hydroxylated monoclinic HfO2(-111) with 2.3 terminal and 2.3 bridging OH/nm², reaction O-H* + SiMe2(NMe2)2 → O-SiMe2(NMe2)* + HNMe2 (first ligand exchange), in-plane supercell area 1.31 nm² / ωB97M-V//r2SCAN+rVV10 (remark: r2SCAN+rVV10 missed its lab check on barriers; a higher saddle may lie on the way; a lower path may exist; other bonds change too; the barrier may be largely the molecule's release from another site) / reverse barrier from the adsorbed products 1.30 eV
GaN(0001), with three Cl for every four top Ga atoms, etch step *GaCl2 + *N + HF(g) + H2O(g) → *GaCl2-F + *N-H + H2O(g) (HF splitting its H-F bond over GaCl2 and N, with H2O as the proton's relay), 1.05 nm² slab cell / rev-vdW-DF2//r2SCAN+rVV10 (remark: not checked against measurements; a higher saddle may lie on the way; other bonds change too; the polar slab has an unscreened field; the product isn't quite the equation's; the saddle covers only a later part of the step; the saddle covers only part of the step) / reverse barrier from the adsorbed products 1.30 eV
near-interface oxygen vacancy in a-HfO2/a-In3GaZn2O8, 2.9 Å into the amorphous In3GaZn2O8 from interface 1, total charge +1, reaction: H in the O vacancy → the vacancy + H on a nearby anion / hybrid DFT (HSE06) (remark: one path at one site in one model; the products have a lower arrangement; not checked against measurements) / reverse barrier 0.88 eV / reaction energy (negative = exothermic) 0.32 eV
Ge dangling bond back-bonded to three Si atoms near the SiO2/relaxed Si0.75Ge0.25(001) interface, 0.5 Å into the Si0.75Ge0.25 from interface 2, total charge +1, reaction: Ge-H + H in a bond of the channel → bare Ge + H2 / HISS (remark: one path at one site in one model; the same calculation in HSE06 missed its lab check) / reverse barrier 0.84 eV
Si0.5Ge0.5(100)-(2×1), with one H on each dimer atom, etch step (*Ge)2(*SiH)GeH + H2O2(g) → (*Ge)(*SiH)GeH(OH) + *Ge(OH) (H2O2 breaking the Ge-Ge back bond), 1.22 nm² cell / HSE06-D3(BJ)//r2SCAN+rVV10 (remark: r2SCAN+rVV10 missed its lab check on barriers; a higher saddle may lie on the way; a lower path may exist; a structure isn't fully relaxed; its electronic state is in doubt; one random arrangement of the alloy; other bonds change too; the etchant has already bound at the start; the saddle covers only part of the step; the saddle may be that of another motion) / reverse activation energy from an intermediate 5.70 eV
Si3N4(0001) (beta phase) with surface concentrations of 6.0 × 10¹⁴ F/cm² and 6.0 × 10¹⁴ NH/cm², etch step (*N)SiF3 + *Si-F → *N-*Si + SiF4(g), where the two that stay were already bonded before the step (SiF4 leaving, with a neighbour's F; once the site has reacted with 2 HF), 1.50 nm² slab cell / ωB97M-V//r2SCAN+rVV10 with a CCSD(T) cluster correction (remark: r2SCAN+rVV10 missed its lab check on barriers; a higher saddle may lie on the way; the product is barely a minimum; the saddle covers only part of the step) / reverse barrier from the adsorbed products 0.06 eV
near-interface oxygen vacancy in a-Al2O3/a-InGa3Zn2O8, 2.3 Å into the amorphous InGa3Zn2O8 from interface 2, total charge +2, reaction: H in the O vacancy + H on a nearby anion → the vacancy + H2 / HISS (remark: one path at one site in one model; the H2 is bound to the site; may include a change elsewhere in the stack; the end is hardly a minimum; more than one step, with one saddle converged; not checked against measurements) / reverse barrier 0.02 eV
Si dangling bond with two N and one O back bonds near the Si(001)/Si2N2O interface, 3.4 Å into the amorphous Si2N2O from interface 2, total charge 0, reaction: Si-F + H2O → Si-OH + HF / hybrid DFT (HSE06) (remark: one path at one site in one model; the end differs between HSE06 and r2SCAN; not checked against measurements) / reverse barrier 1.34 eV / reaction energy (negative = exothermic) 0.19 eV